Computed values

When La3RhCu (space group P21/c) is calculated with r2SCAN, the plasma frequency is 1.77 eV, the rms band velocity at the Fermi level is 2.05 ×10⁵ m/s, the λ × ρ0 is 34.6 ×10⁻¹⁶ Ω m², the min. plasma freq. is 1.59 eV, the highest plasma frequency ωp in any direction is 1.88 eV and the resistivity scaling figure of merit ρλ for the best axis is 31.5 ×10⁻¹⁶ Ω m².
We ran r2SCAN on monoclinic Cu2O(SeO3) and found that its elastic stiffness C11 is 122 GPa, its elastic stiffness C12 is 47.7 GPa, its elastic stiffness C13 is 45.3 GPa, its elastic stiffness C22 is 108 GPa, its elastic stiffness C23 is 30.1 GPa and its elastic stiffness C33 is 79.7 GPa.
When C8H12N2O3 (space group P21) is calculated with r²SCAN+rVV10, the mean Bader atomic volume of carbon is 7.0 Å^3, the mean Bader atomic volume of hydrogen is 5.2 Å^3, the mean Bader atomic volume of oxygen is 15.8 Å^3 and the mean Bader atomic volume of nitrogen is 11.0 Å^3.
When TaVO5 (space group P21/c) is calculated with r2SCAN, the density ρ is 4.53 g/cm³.
We ran r²SCAN+rVV10 on C20H22AuF6N2O6Sb (space group P-1) and found that its per-atom electron population of the occupied N(2p) states is 3.7, its normalized first moment of the occupied N 2p projected density of states about the VBM is -5.33 eV, its per-atom electron population of the occupied H(1s) states is 0.7, its normalized first moment of the occupied H 1s projected density of states about the VBM is -5.30 eV, its per-atom electron population of the occupied Au(5d) states is 9.4 and its normalized first moment of the occupied Au 5d projected density of states about the VBM is -2.73 eV.
We ran r²SCAN+U+rVV10 on BiCrO4 (space group P2/c) and found that its fractional change in magnetic moment per fractional change in volume is -1.22 and its modulus of hydrostatic compression is 71.2 GPa.
We ran r2SCAN on Mg5In (space group P-62m) and found that its dNN(Mg–In) is 3.15 Å and its shortest Mg–Mg distance is 3.16 Å.
We ran r²SCAN+rVV10 shifted to the HSE06 gap on Li3At2Cl (space group Imm2) and found that its absorption threshold for vertical transitions at α = 1 μm⁻¹ is 4.22 eV, its computed optical absorption onset relative to Eg is 0.23 eV, its absorption threshold for vertical transitions at α = 10 μm⁻¹ is 5.11 eV, its absorption coefficient at 589 nm from direct transitions is 0.00 per μm and its maximum theoretical PV efficiency for a 0.5-micrometer-thick absorber (direct absorption only) is 0.0 %.
When K4YPu3O12 (space group I4/mmm) is calculated with r2SCAN, the Js is 0.19 T.
When Au2SnSb (space group Pmmm) is calculated with r2SCAN, the plasma frequency is 9.31 eV, the rms band velocity at the Fermi level is 13.3 ×10⁵ m/s, the λ × ρ0 is 7.85 ×10⁻¹⁶ Ω m², the min. plasma freq. is 9.01 eV, the highest plasma frequency ωp in any direction is 9.53 eV and the resistivity scaling figure of merit ρλ for the best axis is 7.48 ×10⁻¹⁶ Ω m².
We ran r²SCAN+rVV10 on anti-Ruddlesden-Popper Ca4Sb2O (space group I4/mmm) and found that its principal component of the electric field gradient at the antimony site is -2.96 ×10²¹ V/m², its asymmetry parameter of the electric field gradient at Sb is 0.00, its size of the Sb NMR quadrupolar coupling CQ is 38.9 MHz, its max. NQR freq. (Sb) is 11.7 MHz, its principal component of the electric field gradient at the oxygen site is 3.22 ×10²¹ V/m² and its asymmetry parameter of the electric field gradient at O is 0.00.
We ran r²SCAN+U+rVV10 on NaLiCoBr4 (space group I-4) and found that its μ_Co is 2.61 μ_B and its μ_Br is 0.04 μ_B.
We ran r2SCAN on Ca2MgPt3Si4 (space group P-4m2) and found that its imaginary part of the interband dielectric function at 0.5 eV is 55, its imaginary part of the interband dielectric function at 0.75 eV is 37, its imaginary part of the interband dielectric function at 1 eV is 26, its imaginary part of the interband dielectric function at 1.25 eV is 19, its imaginary part of the interband dielectric function at 1.5 eV is 18 and its imaginary part of the interband dielectric function at 2 eV is 10.
We ran r²SCAN+rVV10 on Fr3Ca2Cl7 (space group I4/mmm) and found that its mh* (ab plane) is 6.1 m0 and its hole effective mass along [001] is 18 m0.
When Cr12Al17 (space group I-43m) is calculated with r2SCAN (remark: With all its spins parallel, the crystal lies 166 meV per spin above this order in r2SCAN, which is far less than in the model. So its spins don't follow the model, and none of these values can be relied on), the mean local plus induced spin moment per Cr atom is 2.79 μ_B.
When Nb5Ge2Sb (space group I4/mcm) is calculated with r2SCAN, the mean Bader atomic volume of niobium is 16.2 Å^3, the mean Bader atomic volume of germanium is 17.8 Å^3 and the mean Bader atomic volume of antimony is 24.0 Å^3.
When Zr6Bi2Te (space group Amm2) is calculated with r2SCAN, the DOS at EF is 0.74 per eV per atom.
When Zr3ZnIn (space group P21/m) is calculated with r2SCAN, the R(450 nm) is 50 %, the R(550 nm) is 52 %, the R(633 nm) is 53 % and the R(650 nm) is 53 %.
We ran r2SCAN on HoCd2 (space group P6/mmm) and found that its cell volume per atom is 23.8 Å^3/atom.
When Co2Ni (space group Pnma) is calculated with r2SCAN, the DOS at EF is 0.84 per eV per atom.
When ErW(CN)8·4H2O (space group P4/nmm) is calculated with r²SCAN+rVV10, the avg. Bader charge (Er) is 2.33 e, the avg. Bader charge (W) is 2.28 e, the avg. Bader charge (C) is 0.82 e, the avg. Bader charge (O) is -1.26 e, the avg. Bader charge (N) is -1.40 e and the avg. Bader charge (H) is 0.64 e.
We ran r2SCAN on HoB12 (space group Fm-3m) and found that its shear modulus of elasticity is 213 GPa, its Young's modulus is 485 GPa, its Poisson ratio is 0.14, its density ρ is 4.69 g/cm³, its modulus of hydrostatic compression is 225 GPa and its universal elastic anisotropy index is 0.22. As measured, HoB12 (Fm-3m) has a density of 4.67 g/cm³ (cubic).
We ran r2SCAN on Li2YNpF8 (space group I-4) and found that its ΔE_hull is 31 meV per atom, its E_coh per atom is 5.49 eV atom⁻¹, its density ρ is 5.37 g/cm³ and its ΔHf (incl. SOC) is -3.911 eV atom⁻¹.
When Pa2Fe2Ge2C (space group C2/m) is calculated with r2SCAN, the formation enthalpy is -0.39 eV atom⁻¹.